Formula & Space group & Case & Functional & Remark & Result \\
\hline
perovskite BaTiO3 with 1 Ca for Ba in 8 formula units & - & stress-free, space group Cm, pseudocubic axes a ≤ b ≤ c, single domain at 0 K and fixed strain & DFT (LDA) & the same calculation in r2SCAN+rVV10 missed its lab check; functionals give different space groups; seems to include a switch that may be irreversible; the cell is polar, so this may be a frozen ferroelectric's response & dielectric constant along b between fields of ±1 MV/cm 237; polarisation response to a 1 MV/cm field along b, in the less polarisable sense 12.04 μC/cm2; stored energy density U under an electric field of 1 MV/cm in the less polarizable sense along b 4.75 J/cm³; induced polarization ΔP at E = 1 MV/cm in the more polarizable sense of b 29.76 μC/cm2; stored energy density ∫E dP from 0 to 1 MV/cm along b, on the softer side of the P–E curve 5.34 J/cm³ \\
gaseous Zr(MeCp) & - & name: (methylcyclopentadienyl)zirconium & binary-encounter-Bethe (BEB) theory on Hartree-Fock orbitals with an ωB97M-V threshold & not checked against measurements; Hartree-Fock's electronic state may differ from DFT's; a ground state's spin is unsure & electron-impact TICS at 50 eV 18.9 Å²; electron-impact TICS at 70 eV 19.3 Å²; electron-impact TICS at 100 eV 18.4 Å²; electron-impact TICS at 200 eV 14.2 Å²; electron-impact TICS at 500 eV 8.18 Å²; electron-impact TICS at 1000 eV 4.93 Å² \\
polar o-phase of HfO2 (Pca2₁) & - & (001) film at 0% biaxial strain, uniform polarization reversal with oxygen crossing the cation planes, through Pbcm & RPA@r2SCAN on r2SCAN+rVV10 geometries & not checked against measurements & activation barrier for ferroelectric switching 181.5 meV per formula unit \\
F in place of O at the 180° domain wall on (11-20) in R3c LiNbO3 & - & the Y wall, charge +1, defect at (0.625, 0.875, 0.25) of the non-polar parent's rhombohedral cell, one defect per 82 Å² of wall & r2SCAN+rVV10 & - & minimum F bond length at the lowest-energy domain-wall site 1.99 Å; Bader atomic charge of F in the minimum-energy configuration at the domain wall -0.84 e; d_min(F) in the preferred domain 2.03 Å; Bader charge on F in the energetically favoured domain -0.82 e \\
Pca2_1 Hf0.5Zr0.5O2:(Gd,Ti) with 6.25% Gd and 3.12% Ti on the cation sublattice and 1.56% charge-compensating V_O on the O sublattice & - & stress-free, one quasi-random Zr15Hf14Gd2TiO63 cell, uniform polarization reversal with the polar and spacer layers swapping roles & DFT-PBEsol & the same calculation in r2SCAN+rVV10 missed its lab check; real films switch at far lower fields & Ec,int from the path's maximum slope, forward direction 8.6 MV/cm; backward intrinsic coercive field (maximum-slope estimate from the switching path) 7.1 MV/cm \\
NiAs-type IrSb & - & r2SCAN structure & r2SCAN + spin-orbit coupling & the lattice has imaginary phonons at 295 K in one or more functionals & Sharvin conductance per unit area through the (0001) plane 0.769 ×10¹⁵ S/m²; Sharvin conductance per unit area through the (10-10) plane 0.752 ×10¹⁵ S/m²; Sharvin conductance per unit area through the (11-20) plane 0.726 ×10¹⁵ S/m²; Sharvin conductance per unit area through the (10-11) plane 0.734 ×10¹⁵ S/m² \\
hydrolysis of the Ga–P bond in the GaP cluster model Ga(OH)2(H2O)-PH2 by H2O in aqueous solution & - & 4 further explicit waters, in pure water, hydrolysis & ωB97M-V/C-PCM//B3LYP-D4 & this method missed its lab check; in ωB97M-V/SMD it lies below a neighboring minimum, so is no barrier from that side; includes the metal's uptake of water; the metal may hold too few waters & G_rel(TS2) at 25 °C (Ga–P bond rupture, isolated reactants = 0) -0.9 kJ mol⁻¹ \\
c-Si & - & Se at a substitutional site, charge +1, spin 1/2, about Td symmetry, nucleus: Si with 4 Si at 2.36 Å, 5.92 Å from the atom with the most spin, mean of 24 alike & r2SCAN on HSE06 geometries & the isotropic part lacks core polarization & isotropic part of the ²⁹Si hyperfine tensor -2.69 MHz; b(²⁹Si) (A∥ = a + 2b) -0.10 MHz \\
clean W(110) & - & reaction [C8H18O3P]* + Mo(CO)6 → [C8H18O3P]Mo(CO)5* + CO at a full inhibitor layer of octylphosphonic acid (bound by OctPO3H2 → PC8H18O3* + ½ H2; 5.4 per nm²), less one molecule per cell,, 1.48 nm² cell, gas at 10 Pa & transition-state theory on r2SCAN+rVV10 & not checked against measurements; from a constrained structure, not a true saddle; the reference layer relaxed to a lower form; with estimated vibrations & log10 of the attempt frequency for reaction from the adsorbed state in s⁻¹ at 250 °C 10.0; log k (base 10, k in s⁻¹) for the surface reaction from the adsorbed state at 250 °C -39.2 \\
alpha-quartz SiO2 & P3221 & As on Si's site next to C on Si's site, charge 0, spin 1/2, about C1 symmetry, nucleus: C with 4 O at 1.38 to 1.40 Å, part of the defect, 2.95 Å from the atom with the most spin & r2SCAN on HSE06 geometries & this charge is never the stable one; in a test radical the isotropic part was over 25% off the all-electron value & A_iso(¹³C) -12.5 MHz; ¹³C anisotropic hyperfine parameter b (A∥ = a + 2b) 1.88 MHz \\
aqueous [Zn(C4H4O5)(H2O)5] & - & octahedral, singlet, ligand bound by 1 carboxyl O, protonated at alcohol O; ligand, in any protonation state: L-malate & ωB97M-V/SMD//B3LYP-D4 with no outer waters & - & WBI(Zn–O_carboxyl) 0.13; smallest Wiberg bond order among the Zn–OH2 bonds 0.10; largest Zn–O(water) Wiberg bond index 0.12 \\
(In, Ta) co-doped monoclinic HfO2 (P21/c) with 3.12% In and 3.12% Ta on the cation sites & - & stress-free, one quasi-random Hf30InTaO64 cell & DFT-HSE06 & not checked against measurements & calculated Eg (counting any defect levels) 5.26 eV \\
vacant O site in amorphous In–Zn oxide (In:Zn = 5:1) & - & 174-atom sample no. 4, Fermi level at the conduction band minimum, against ½O2 & DFT-r2SCAN & a learned potential made the glass; not checked against measurements & formation energy of the energetically most favourable site, charge +2 1.00 eV; formation energy of the energetically most favourable site, charge 0 2.61 eV \\
gas-phase reaction Ga(NHtBu)3 → Ga(NH2)(NHtBu)2 + Me2C=CH2 & - & - & PBE0-D3(BJ) & not checked against measurements & Δ‡H at 298 K (one step) 263.4 kJ mol⁻¹; entropy change from reactants to transition state at 298 K and 1 bar, one step -2 J/(mol K) \\
a-Si3N4 surface bearing 4.3 NH2 groups and 4.3 NH groups per nm² & - & reaction Mo(MeCp)(CO)2(NO) → Mo(MeCp)(CO)(NO)* + CO (Mo(MeCp)(CO)2(NO) = dicarbonyl(methylcyclopentadienyl)(nitrosyl)molybdenum) at a full inhibitor layer of acetic acid (bound by AcOH + NH2* → C2H3O2* + NH3; 4.3 per nm²), 1.16 nm² cell, gas at 10 Pa & transition-state theory on ωB97M-V//r2SCAN+rVV10 & not checked against measurements; an unconfirmed saddle; its edge-sharing tetrahedra may be unusually reactive; one patch of a glass that a learned potential made; the slab has a lower form; with estimated vibrations & log k (base 10, k in s⁻¹) for the surface reaction from the adsorbed state at 250 °C -11.4 \\
ZrO2:Sc (Pca2₁, 6.25% cation-site substitution, 1.56% of O sites vacant for charge balance) & - & stress-free, one quasi-random Zr30Sc2O63 cell, uniform polarization reversal through the tetragonal structure & r2SCAN+rVV10 & this method missed its lab check; real films switch at far lower fields & Ec,int from the path's maximum slope, forward direction 8.5 MV/cm; backward intrinsic coercive field (maximum-slope estimate from the switching path) 7.8 MV/cm \\